Computed values

[BEEF-vdW] Cr3Si-type V3As: volume per atom = 13.2 Å^3/atom